Calculated properties

According to GGA-PBEsol, RbSc$_2$TlSe$_4$ (#187) (on the lattice of RbY2TlSe4) has a hole conductivity effective mass (directional harmonic mean) of 0.546 m_0.

According to mBEEF, LuAgS$_2$ (#109) has a hole conductivity effective mass (directional harmonic mean) of 0.597 m_0.

According to r2SCAN+D3(BJ), LiIrS$_2$ (#164) has a hole conductivity effective mass (directional harmonic mean) of 0.737 m_0.

At the optB88-vdW level, RbKCu$_4$Cl$_4$I$_2$ (#6) (+4.5% biaxial strain in the (100) plane) (remark: doubtful) shows a hole conductivity effective mass (directional harmonic mean) of 4.808 m_0.

According to r2SCAN+rVV10, Si$_2$CN$_4$ (#41) (remark: doubtful) has a hole conductivity effective mass (directional harmonic mean) of 2.137 m_0.

At the TASK level, C$_{18}$H$_8$Se$_4$ (#14) (on the lattice of C18H8S4) shows a hole conductivity effective mass (directional harmonic mean) of 1.109 m_0.

At the r²SCAN level, AgCd$_2$AlSe$_4$ (#121) (remark: doubtful) shows a hole conductivity effective mass (directional harmonic mean) of 0.462 m_0.

At the r2SCAN+D3(BJ) level, CsGeO$_6$Cl (#149) (-1.6% uniaxial strain along [11-20]) (remark: doubtful) shows a hole conductivity effective mass (directional harmonic mean) of 5.209 m_0.